First-principles data

At the r²SCAN with HSE06 band edges level, a Ba interstitial (Ba_i) in Ba3Nb2O2(PO4)4 in P-1 (remark: further charges may be stable) shows a classical NMP hole-capture barrier (initial charge state +1) of 3.52 eV.
According to r2SCAN, ScIr2Ga intermetallic in P4/mmm has an electric field gradient V_zz at Ir of -14.6 ×10²¹ V/m² and a η_Q(Ir) of 0.00.